First-principles data

DFT-r2SCAN predicts that Ti3PtSi4 in Pm (-1.5% uniaxial strain along [001]) has a longest Si bond length in the first coordination shell of 2.784 Å and an average transverse strain of 0.480 %.
DFT-r2SCAN gives CsZrI3 in P6_3/mmc a calculated bandgap of 0.0 eV.
DFT-HSE06 gives TaMoIrRh in Pmmm a mean density of states in a window of roughly ±0.2 eV centred on EF of 0.615 states/eV per atom, a Hill shear modulus of 134.9 GPa, a VRH Young's modulus of 352.4 GPa, a VRH Poisson's ratio of 0.306, a polycrystalline longitudinal sound velocity of 5.520 km s⁻¹ and a S-wave velocity of the polycrystalline material of 2.916 km s⁻¹.
MACE-MPA-0+D3(BJ) (machine-learned potential) gives Al6NP3As2 in Pm a heat of formation of -0.6 eV atom⁻¹.
rMS-RPBEl predicts that Yb2Eu2Bi2O in I4/mmm (remark: 4f moments left out) has a spin polarisation in the vicinity of the Fermi level of 98.79 % and a maximum atom-resolved spin moment of 6.637 Bohr magnetons.
HSE06+D3(BJ) predicts that C6H14Cl2N2O2Zn in P-1 (at 6 GPa) has a calculated bandgap of 5.4 eV.
DFT-r2SCAN predicts that MgFe2Pd9 in I4/mmm (I4/mmm order with 56% unlike pairs) has a heat of formation of -0.3 eV atom⁻¹.
DFT-PBEsol predicts that Co2FeB2 in P4/mbm (on the lattice of W2FeB2) has a mean density of states in a window of roughly ±0.2 eV centred on EF of 1.111 states/eV per atom, a spin polarisation in the vicinity of the Fermi level of -56.61 %, a maximum atom-resolved spin moment of 2.533 Bohr magnetons and an orbital moment m_orb of the most strongly magnetic element of 0.064 Bohr magnetons.